HSE06 gives Sn₂CuSbTe₃Se [R3m, No. 160] a calculated smallest direct gap of 0.33 eV.

HSE06 gives OsTiYO₆ [P312, No. 149] a calculated smallest direct gap of 2.75 eV, a calculated band gap with SOC of 2.46 eV, a D_calc of 6.40 g/cm^3 and a formation energy ΔE_cp relative to the most competing phases of 3 meV/atom.